rubidium potassium chloride Rb₃K₅Cl₈ (R-3m)
functional: r2SCAN+rVV10
conduction-band effective mass parallel to the ab plane: 0.44 m₀
m_e* along c: 0.45 m₀

FeC2O4·2H2O (C2/c)
functional: r2SCAN+U+rVV10
electron effective mass m_e* at 6° to [101]: 2.7 m₀
conduction-band effective mass along b: 3.9 m₀
electron effective mass m_e* at 5° to [10−1]: 4.5 m₀

lanthanum actinium copper oxide LaAcCuO₄ (I4mm)
functional: DFT-r2SCAN
conduction-band effective mass parallel to the ab plane: 1.1 m₀

C₁₆H₆N₄O₄ (P2₁)
functional: r2SCAN+rVV10
conduction-band effective mass along b: 1.9 m₀
m_e*[100]: 2.8 m₀

parapierrotite (TlSb₅S₈)
functional: r2SCAN+rVV10
electron mass 12° off the c-axis: 0.81 m₀
m_n* at 12° to the bc-plane normal: 1.8 m₀
conduction-band effective mass along b: 7.5 m₀

indium chromium neptunium oxide In₂CrNpO₈ (Cmmm)
functional: DFT-r2SCAN
m_e* along c: 16 m₀
conduction-band effective mass along b: 38 m₀
m_e*[100]: 39 m₀

CsZnVP6O18 (P1)
functional: r2SCAN+U
m_e*[100]: 11 m₀

C6H22N2O6P2 (P21/c)
functional: r2SCAN+rVV10
electron effective mass at 4° from the a axis: 1.7 m₀
conduction-band effective mass along b: 2.2 m₀
electron effective mass at 4° from the normal to the ab plane: 8.0 m₀

YAgNiF6 (P-31c)
functional: r2SCAN+U
conduction-band effective mass parallel to the ab plane: 0.58 m₀
m_e* along c: 0.60 m₀

bismuth tin selenide Bi₆SnSe₁₀ (R-3m)
functional: r2SCAN+rVV10
conduction-band effective mass parallel to the ab plane: 0.15 m₀
m_e* along c: 1.8 m₀

lanthanum plutonium tantalum nitride La₂PuTaN₅ (Cmc2₁)
functional: DFT-r2SCAN
m_e* along c: 0.77 m₀
m_e*[100]: 1.1 m₀
conduction-band effective mass along b: 1.7 m₀

KCdBO₃ (P6₃/mmc)
functional: DFT-r2SCAN
conduction-band effective mass parallel to the ab plane: 0.50 m₀
m_e* along c: 0.44 m₀